At the PBEsol on HSE06 geometries level, interstitial Al in diamond cubic Si in Fd-3m (charge +2, spin 1/2, about Td symmetry, nucleus: Si with 4 Si at 2.35 to 2.36 Å, 8.18 Å from the atom with the most spin, mean of 12 alike) (remark: another electronic state than HSE06's; not a gapped ground state in this method) shows a spin density integrated over the atom's Voronoi cell of 0.005 electrons.
At the DD-PBE0 on HSE06 geometries level, the vacancy-Si pair (V_O–Si_Hf) in monoclinic HfO2 (charge -1, spin 1/2, on the O site with 3 Hf at a mean 2.08 Å, about C1 symmetry, nucleus: Si with 2 O at 1.70 to 1.74 Å and 1 Hf at 2.75 Å, part of the defect and with the most spin) shows a spin density integrated over the atom's Voronoi cell of 0.512 electrons.
At the HSE06 level, a Si antisite on the C site (Si_C) in 4H-SiC in P63mc, no. 186 (4H polytype, charge +1, spin 1/2, on the quasi-cubic site of C, about C1 symmetry, nucleus: Si with 3 C at 1.85 to 1.87 Å and 1 Si at 2.22 Å, 2.22 Å from the atom with the most spin) shows a spin density integrated over the atom's Voronoi cell of 0.105 electrons, a net s-electron spin within the atom's projector augmented-wave sphere of 0.001 electrons, a l = 1 component of the spin population in the atom's PAW sphere of 0.051 electrons and a d contribution to the site's PAW-sphere spin magnetisation of 0.014 electrons.
According to HSE06, Cr on the Si site (Cr_Si) in β-Si3N4 (charge -1, spin 3/2, about Cs symmetry, nucleus: Si with 4 N at 1.68 to 1.74 Å, 3.1 Å from the atom with the most spin) has a spin density integrated over the atom's Voronoi cell of 0.011 electrons, a net s-electron spin within the atom's projector augmented-wave sphere of 0.002 electrons, a l = 1 component of the spin population in the atom's PAW sphere of 0.004 electrons and a d contribution to the site's PAW-sphere spin magnetisation of 0.003 electrons.